Computed values

formula	symmetry	case	experimental value	method	remark	result
TiMnGe	P-62m	-	-	DFT-r2SCAN	-	max. atomic moment 3.38 Bohr magnetons; saturation magnetization 0.66 T; spin polarization ratio at the Fermi energy (absolute value) 22 %; energy of the lowest non-ferromagnetic order relative to the ferromagnetic state 118 meV per magnetic atom
KAg3Au2	P6/mmm	-	-	DFT-r2SCAN	-	mean atomic volume 21.7 Å3/atom
K8Ba8Nb7AsS32	Pm	-	-	HSEsol	-	formation energy per atom -1.53 eV per atom
GeTeSe	I212121	-	GeTeSe (α): density 5.6 g/cm³	r²SCAN+rVV10	-	crystallographic density D_x 4.98 g cm⁻³; decomposition energy ΔE_d (compound minus competing phases) 18 meV atom⁻¹; cohesive energy 3.23 eV per atom
HoScB4	P6/mmm	(11-23)-oriented surface	-	DFT-r2SCAN	-	work function 3.28 eV
Na5Bi6Te12	P2/m	(11-8)-oriented surface	-	r²SCAN+rVV10	perhaps lowered by a distortion	surface energy 0.36 J/m²
Sc2Hf8Sn2N9	P4/mmm	-	-	DFT-r2SCAN	-	crystallographic density D_x 10.85 g cm⁻³; decomposition energy ΔE_d (compound minus competing phases) 50 meV atom⁻¹; cohesive energy 6.88 eV per atom; density of states at the Fermi level 0.24 per eV per atom
Cu2CdGeTeSe3	Cm	interstitial H	-	r²SCAN+rVV10, against HSE06's band edges	-	deepest defect energy level (above the VBM or below the CBM, whichever is closer) 0.19 eV; defect donor level below the conduction band edge 0.19 eV; acceptor ionization energy 0.61 eV; ΔE_form(H_i, q = +1) at the VBM 1.22 eV
Ti2TaN3	Immm	(130)-oriented surface	-	DFT-r2SCAN	-	work function 2.83 eV
LaZrN2	R-3m	-	-	DFT-r2SCAN	-	formation energy per atom -1.76 eV per atom
Hf8Cu5Pb2	I4/mmm	-	-	DFT-r2SCAN	-	bulk modulus B_0 112 GPa
HgBe3I6	R-3	(41-50)-oriented surface	-	r²SCAN+rVV10	-	surface energy 0.23 J/m²